Simulation summary

1. delafossite copper indium oxide [R-3m], Pd at the Cu position (Pd_Cu), 1 in 7: DFT (PBEsol) (remark: doubtful: the moment doesn't fit the electron count, so bands are partly filled on this k-mesh) net spin magnetisation per cell 0.778 Bohr magnetons, maximum site-projected spin moment 0.338 Bohr magnetons
2. Zn5Te3Se2 [C2]: PET-MAD-S 1.6 (machine-learned potential) mean atomic volume 26.1 A^3/atom
3. Fe2Ir [C2/m], (110) surface plane, 7.9 Å film: HISS (remark: doubtful: the run may have ended in a false, metastable or unconverged electronic or spin state) electron work function 4.06 eV
4. Zr2NbIn, (110) film, about 12 Å thick, with Al for the outermost In: rev-vdW-DF2 electron work function 4.45 eV
5. TaNb2VN4 [P-6m2]: MACE-MPA-0 (machine-learned potential) Voigt–Reuss–Hill shear modulus 138.8 GPa, E_Hill 366.6 GPa, C11 566.8 GPa, C12 218.5 GPa, C13 206.1 GPa, C33 668.2 GPa
6. SrMg2Ag [Cmcm], (001) surface plane, 12.6 Å film: r2SCAN meta-GGA near-Fermi-level density of states (DOS, window half-width ≈ 0.2 eV) 0.541 states/eV per atom
7. Ni3N [P6322], Cu substituting for Ni, 1 in 18: PET-OMat-S (machine-learned potential) ΔE_sub 0.48 eV
8. scandium aluminate perovskite [Pnma], Co at the Sc position (Co_Sc), 1 in 8: HISS (remark: doubtful) calculated largest energy gap near the Fermi level 3.685 eV
9. YCo2Si2 [I4/mmm], (100) surface, 7.7 Å film: HSE06 hybrid DFT calculated electronic band gap 0.00 eV
10. Ru2Ni3PtAl6 [P4/mmm]: r²SCAN-L near-Fermi-level density of states (DOS, window half-width ≈ 0.4 eV) 0.386 states/eV per atom
11. Ni10Ag2ZnSb3 [Pmm2], far pair: r²SCAN+rVV10 near-Fermi-level density of states (DOS, window half-width ≈ 0.4 eV) 0.689 states/eV per atom, pair binding energy (negative = bound) -0.647 eV
12. Mn3Al3Si2Ge [Fmm2]: DFT-LDA (remark: doubtful: it includes the strain energy of another functional's geometry) formation energy -0.39 eV per atom
13. VCr2Mn [F-43m]: DFT (PBEsol) near-Fermi-level density of states (DOS, window half-width ≈ 0.4 eV) 0.754 states/eV per atom, spin polarisation of the electronic states near the Fermi level -1.83 %, maximum site-projected spin moment 0.128 Bohr magnetons
14. 1T-titanium diselenide, Lu at the Ti position (Lu_Ti), 5.56% Lu: vdW-DF near-Fermi-level density of states (DOS, window half-width ≈ 0.4 eV) 0.300 states/eV per atom
15. Hf3Zn3N [Fd-3m], Sr at the Hf position (Sr_Hf), 1 in 12: DFT (PBEsol) (remark: doubtful: the average over energy may be far from the value at the Fermi level itself, and can even change the other way) near-Fermi-level density of states (DOS, window half-width ≈ 0.4 eV) 0.560 states/eV per atom
16. CaPt2In7 [Fmmm], Pb at the In position (Pb_In) (12-fold site), 1 in 21: r2SCAN meta-GGA a 6.547 Å, b lattice parameter 6.544 Å, unit cell dimension c 21.80 Å, average distance from the impurity site to the 12 nearest atoms 3.303 Å, per-atom volume change ΔV/V_0 0.812 %
17. wurtzite gallium arsenide [P63mc]: DFT-LDA calculated largest energy gap near the Fermi level 0.460 eV, calculated HOMO-LUMO gap 0.460 eV [measured: GaAs (phase not stated): band gap 1.43 eV (E0 gap)]
18. Mg2ZnS2Se [Cmc21], (100) surface plane, 11.9 Å film: DFT (PBEsol) CBM depth below vacuum 3.28 eV
19. Pt5Pd4 [Immm]: vdW-DF-cx calculated electronic band gap 0.00 eV
20. LuSi2NbO8 [I-4], neutral Si vacancy (V_Si) (site 2 of 2), 48-atom cell: DD-r²SCANH calculated HOMO-LUMO gap 3.538 eV, net spin magnetisation per cell 4 Bohr magnetons, maximum site-projected spin moment 0.823 Bohr magnetons
21. CaPb2O2Cl2 [C2/m]: optB86b-vdW calculated electronic band gap 2.47 eV
22. BaMgS2O8 [R-3], neutral S vacancy (V_S), 48-atom cell, from the pure elements: HSE06 hybrid DFT (remark: doubtful: it includes the strain energy of another functional's geometry) defect formation enthalpy ΔH_f 14.75 eV
23. BaAgO2 [P4/mmm], neutral Ag antisite on the Ba site (Ag_Ba), 32-atom cell: DFT-LDA near-Fermi-level density of states (DOS, window half-width ≈ 0.4 eV) 0.580 states/eV per atom
24. Sc2C3N6 [R-3c], Ge substituting for C, 1 in 12: HSE06 hybrid DFT calculated largest energy gap near the Fermi level 4.091 eV, calculated HOMO-LUMO gap 4.091 eV
25. InGaNSb [Pmn21], (100) surface plane, 5.7 Å film: HSE06 hybrid DFT CBM depth below vacuum 4.12 eV
26. K4ZnSb2 [R-3m]: HSE06 hybrid DFT (remark: doubtful) directional harmonic mean hole mass ⟨1/m_h*⟩⁻¹ 1.530 m0
27. Sr4Ca3Au2 [C2/m], (010) surface plane, 4.1 Å film: DFT (PBEsol) electron work function 2.53 eV
28. MnIr2Al4 [R-3m], (0001) surface plane, 20.1 Å film: PBEsol+SOC (remark: doubtful: it includes the strain energy of another functional's geometry) surface energy 1.77 J m-2
29. CeY3Ag8In4 [Pm-3m]: PET-OMat-S (machine-learned potential) Voigt–Reuss–Hill shear modulus 22.30 GPa, E_Hill 60.44 GPa, largest normal-mode wavenumber at the simulation cell's Brillouin-zone center 157.5 cm-1, mixing enthalpy with respect to Fm-3m CeAg2In and Fm-3m YAg2In 2.705 meV per atom, Poisson's ratio (Voigt–Reuss–Hill average) 0.355, longitudinal sound velocity v_l (polycrystalline) 3.469 km s⁻¹
30. SrTeO4 (strontium tellurate) [C2/c]: HSE06 hybrid DFT a 7.375 Å, b lattice parameter 11.49 Å, unit cell dimension c 4.958 Å
31. La2Ni3ZnSi4 [P-4m2], neutral Si antisite on the Ni site (Si_Ni) (4-fold site), 30-atom cell, from the pure elements: HSE06 hybrid DFT (remark: doubtful: it includes the strain energy of another functional's geometry) defect formation enthalpy ΔH_f 0.25 eV
32. Mg2Nb2O7 [C2/m], (110) surface plane, 15.5 Å film: r²SCAN+SOC calculated electronic band gap 3.54 eV